Cs₂RbTlCu₄Ge₄Se₁₂ [P4cc] was studied in HSE06, where its computed band gap equals 2.23 eV.